Computed values

BaFeSi3 (space group I4mm), v(Fe)[0] defect, 25-atom supercell, referenced to the pure elements / GGA-PBEsol / defect formation energy: 0.20 eV
Ta5Mo4Fe (space group P4/mmm), v(Mo)[0] defect (14-fold site), 40-atom supercell, referenced to the pure elements / SOGGA11 (remark: doubtful: it includes the strain energy of another functional's geometry) / defect formation energy: 2.38 eV
CoNi3Cu4 (space group P4mm), neutral Co vacancy, 32-atom cell, from the pure elements / r²SCAN+rVV10 (remark: doubtful: it includes the strain energy of another functional's geometry) / defect formation energy: 1.53 eV
Mg13Co (space group C2/m), v(Mg)[0] defect (site 2 of 5), in the magnesium-rich limit, using a cell of 28 atoms / PET-OMat-S (machine-learned potential) / defect formation energy: 0.79 eV